PBEsol predicts that ClLaTe (#129) (-1.2% uniaxial strain parallel to [110]) (remark: without LO-TO splitting) has a highest zone-center phonon of 246 cm-1. PBE+U gives Rb2ZnV2O7 (Cc) a volume of 21.1 Å³/atom.